{"formula": "LaPt3Au2", "sg": "R3m", "xc": "r²SCAN", "ρ [g/cc]": 16.32, "ΔE vs. competing phases [meV atom⁻¹]": 7, "cohesive energy per atom [eV atom⁻¹]": 5.38, "DOS at the Fermi level [per eV per atom]": 0.39}
{"formula": "CuBe2P2N5", "sg": "Cmc21", "xc": "r²SCAN", "calculated smallest direct band-gap energy Eg,dir [eV]": 3.52}
{"formula": "In8Al8SbAs15", "sg": "P2221", "xc": "r2SCAN+rVV10", "modulus of elasticity in shear [GPa]": 35, "Young modulus [GPa]": 90}
{"formula": "NiThN2", "sg": "I4/mcm", "xc": "r²SCAN", "heat of formation [eV atom⁻¹]": -1.07}